Simulation summary

In4Ga4P3As5 in P3m1, neutral Ga interstitial, 48-atom cell, from the pure elements by DFT (r2SCAN) -> ΔE_f 2.29 eV
Hf₄AlC₂Te in #187, neutral Hf-on-Al antisite (HfAl), 32-atom host supercell, chemical potentials taken from the elemental phases by BLYP (remark: doubtful: it includes the strain energy of another functional's geometry) -> ΔE_f 1.97 eV
ordered Cd₀.₅Zn₀.₅S in #25, neutral Zn-on-Cd antisite (ZnCd) (site 2 of 2), 24-atom host supercell, chemical potentials taken from the elemental phases by WC (remark: doubtful: it includes the strain energy of another functional's geometry) -> ΔE_f -0.29 eV
ordered Ba₀.₅Sr₀.₁₂₅Ca₀.₃₇₅ in #123, neutral Ba vacancy (VBa), 32-atom host supercell, chemical potentials taken from the elemental phases by hybrid DFT (HSE06) (remark: doubtful: it includes the strain energy of another functional's geometry) -> ΔE_f 1.06 eV
zinc chromium telluride ZnCr₂Te₄ in #227, neutral Zn-on-Cr antisite (ZnCr), 28-atom host supercell, chemical potentials taken from the elemental phases by DFT (r2SCAN) -> ΔE_f 0.93 eV
Sc4Pt2PdAg in R-3m, neutral Sc-on-Pt antisite, 32-atom cell, from the pure elements by hybrid DFT (HSE06) (remark: doubtful: it includes the strain energy of another functional's geometry) -> ΔE_f 3.78 eV
Hf₄BN₃ in #221, neutral B vacancy (VB), 32-atom host supercell, chemical potentials taken from the elemental phases by hybrid DFT (HSE06) (remark: doubtful: it includes the strain energy of another functional's geometry) -> ΔE_f 1.05 eV
intermetallic IrRh₂Ni₅ in #139, neutral Rh-on-Ir antisite (RhIr), 32-atom host supercell, chemical potentials taken from the elemental phases by r²SCAN+rVV10 -> ΔE_f -0.01 eV
intermetallic Ag₂GaAl₆ in #12, neutral C at an interstitial site (Cᵢ), 27-atom host supercell, chemical potentials taken from the elemental phases by DFT (LDA) (remark: doubtful: it includes the strain energy of another functional's geometry) -> ΔE_f 1.38 eV
rhombohedral perovskite KNbO₃, neutral O self-interstitial (Oᵢ), 35-atom host supercell, chemical potentials taken from the elemental phases by DFT (r2SCAN) -> ΔE_f 1.66 eV
intermetallic WPd₂ in #71, neutral W vacancy (VW), Pd-rich environment, 27 atoms per supercell by DFT (r2SCAN) -> ΔE_f 1.53 eV
strontium calcium manganese oxide SrCaMnO₄ in #107, neutral Mn-on-Sr antisite (MnSr), 28-atom host supercell, chemical potentials taken from the elemental phases by TM (remark: doubtful: it includes the strain energy of another functional's geometry) -> ΔE_f 4.50 eV
Pt3TeS4Se, neutral Se-on-S antisite (site 2 of 2) in a sheet, 36-atom cell, from the pure elements by r²SCAN+rVV10 -> ΔE_f 0.22 eV
Ta3Nb4Fe in P4/mmm, neutral Fe vacancy, 32-atom cell, from the pure elements by PET-OMat-S (machine-learned potential) -> ΔE_f 1.90 eV
CaMg2La in Fm-3m, neutral Mg vacancy, 32-atom cell, from the pure elements by PET-OMat-S (machine-learned potential) -> ΔE_f 1.10 eV
ordered Sn₀.₁Ge₀.₂Si₀.₇ in #44, neutral Si-on-Sn antisite (SiSn), 50-atom host supercell, chemical potentials taken from the elemental phases by PET-OMAD-S (machine-learned potential) -> ΔE_f -0.35 eV
TiMo in Pmmn, neutral Ti vacancy (next to 8 Mo and 6 Ti), 32-atom cell, Ti-rich by DFT (r2SCAN) -> ΔE_f 4.06 eV
titanium chromium gallium sulfide Ti₂Cr₂GaS₈ in #44, neutral Ga-on-Cr antisite (GaCr), 26-atom host supercell, chemical potentials taken from the elemental phases by SCAN+rVV10 (remark: doubtful: it includes the strain energy of another functional's geometry) -> ΔE_f 1.25 eV
TiMo₃Ge₇Si in #6, neutral Ge vacancy (VGe) (next to 2 Ge, 2 Mo and 2 Ti), 24-atom host supercell, chemical potentials taken from the elemental phases by SevenNet-l3i5 (machine-learned potential) -> ΔE_f 1.61 eV
Mg₃Cd₃S₄Te₂ in #6, neutral S vacancy (VS) (next to 3 Cd and 1 Mg), 24-atom host supercell, chemical potentials taken from the elemental phases by optB88-vdW (remark: doubtful: it includes the strain energy of another functional's geometry) -> ΔE_f 3.25 eV
TlO₃Cl in #160, neutral Tl vacancy (VTl), 35-atom host supercell, chemical potentials taken from the elemental phases by DFT (r2SCAN) -> ΔE_f 3.32 eV
intermetallic Ca₅Bi₃ in #193, neutral Ca vacancy (VCa) (3-fold site), Ca-rich environment, 32 atoms per supercell by DFT-PBEsol -> ΔE_f 1.55 eV
intermetallic Au₁₃Ag₃ in #38, neutral Au vacancy (VAu) (site 1 of 7), Au-rich environment, 32 atoms per supercell by MS0 (remark: doubtful: it includes the strain energy of another functional's geometry) -> ΔE_f 0.76 eV
yttrium scandium indium nitride YSc₃In₂N₆ in #156, neutral Y-on-In antisite (YIn) (site 1 of 2), 48-atom host supercell, chemical potentials taken from the elemental phases by PET-MAD-S 1.6 (machine-learned potential) -> ΔE_f -3.99 eV